Computed values

crystal & system & functional & remark & ¹¹⁵In NMR quadrupolar coupling parameter C_Q [MHz] & asymmetry η_Q of the quadrupole coupling tensor \\
\hline
amorphous InGaZnO4 (cooled at 3 K/ps) & In atom (bonded to 5 O; 3.92 Å from the defect) at an O vacancy holding one H (charge +1; as H on metal; the missing O was bonded to 2 In, 1 Ga and 1 Zn; nearest metals In at 2.1 Å, Zn at 2.2 Å, Ga at 2.2 Å, In at 2.8 Å and Ga at 3.3 Å) & r2SCAN meta-GGA & such values missed their lab check, which had only other elements; a learned potential made the glass; includes a lasting rearrangement of the glass & 143 & 0.84 \\